compound	symmetry	system	method	remark	result
zinc tungsten oxide (ZnWO4)	P2_1/c, no. 14	(11-1) surface, top layer 2 O, then O, from the bulk band edges	HSE	-	E_vac − E_CBM 5.66 eV
RbYO2	R-3m, no. 166	vacancy on the Y sublattice	r2SCAN with HSE06 band edges	-	number of unpaired electrons per defect of charge -2 1; number of unpaired electrons per defect of charge -3 0.00
Ti2VPd(101)	P4/mmm, no. 123	top layer a half-occupied layer of V, then Ti	r²SCAN	-	site-projected magnetic moment of the outermost V atoms 2.30 μB
kukharenkoite-(La) (Ba2La(CO3)3F)	-	(013) surface, top layer F, then 4 O	r²SCAN	-	specific surface energy 0.44 J/m²
CaAg2O4	I4_1/a, no. 88	Li on the Ca site, chemical potential limit: equilibrium with host decomposition phases	r2SCAN with HSE06 band edges	further charges may be stable	defect formation energy with E_F halfway between the VBM and CBM 2.75 eV
ordered W0.5Mo0.5S2	P-6m2, no. 187	N on the S site, Wyckoff position 2h (1/3, 2/3, 0.13), at the chemical potential limit that most favours the defect	r2SCAN+rVV10 with HSE06 band edges	-	defect formation energy ΔH_D,q (q = 0, E_F = E_V) 1.48 eV; defect formation energy ΔH_D,q (q = -1, E_F = E_V) 1.79 eV
Ti0.25Cr0.75Rh3	Pm-3m, no. 221	substitutionally disordered alloy	r²SCAN	-	heat of mixing 11.9 meV atom⁻¹; ΔH_mix/[x(1 − x)] 0.254 eV per shared site; mass density 10.91 g/cm³; (V − V_Vegard)/V_Vegard 0.3 %
BaAu2(10-10)	P6/mmm, no. 191	top layer Au, then Ba	r²SCAN	-	out-of-plane displacement of outer gold atoms (positive away from the slab centre) -0.10 angstrom
Cs3BP2	C2/c, no. 15	neutral vacancy on the P sublattice, P-rich growth conditions	r2SCAN+rVV10	-	defect formation energy 3.79 eV
CsB5O6(OH)4·2H2O	C2/c, no. 15	-	r2SCAN+rVV10	-	heat of formation -1.92 eV per atom
Sn0.881Zr0.119O2	P4_2/mnm, no. 136	substitutionally disordered alloy	r²SCAN	-	heat of formation -2.08 eV per atom
BaAg2GeS4(100)	I-42m, no. 121	top layer 2 S, then BaAg2Ge, from the bulk band edges	HSE	-	ionization potential 5.56 eV